## Y₆Ni₂Bi (space group Immm, no. 71)
r²SCAN results
average Bader volume of Y: 22.4 Å^3
average Bader volume of Ni: 28.5 Å^3
average Bader volume of Bi: 46.8 Å^3

## CuScSnSe₂S (space group Cmcm, no. 63)
r²SCAN results
hole effective mass along the b axis: 0.44 m₀
hole mass along the a-axis: 0.72 m₀
hole eff. mass (c direction): 1.2 m₀